{"formula": "tetragonal Pd2CuCd", "sg": "I4/mmm", "xc": "Meep, on r2SCAN", "ER of the wire-grid polarizer (WGP) at 248 nm [dB]": 18.4, "wire-grid transmittance T at λ = 248 nm [%]": 42}
{"formula": "tetragonal Ba2LuO4", "sg": "I4/mmm", "xc": "Meep, on r2SCAN", "ER of the wire-grid polarizer (WGP) at 248 nm [dB]": 1.1, "wire-grid transmittance T at λ = 248 nm [%]": 96}